Simulation summary

## adsorbate-free Ru (0001) facet, surface Ru atom (bonded to 9 Ru, and to O of the adsorbate; level with the adsorbate-free surface's top heavy atom) beside reacted WOCl4 (split into Cl3OW (on Ru) and Cl (on Ru)), coverage 0.99 per nm²
RPBE ΔSCF on r2SCAN+rVV10 geometries results
remark: its lab check passed, but had no case like this; other products may be lower
Ru 3d5/2 core-electron binding energy (CEBE) from EF on a scale anchored to one measured line: 279.92 eV
Ru 3d5/2 BE shift from the substrate signal: -0.07 eV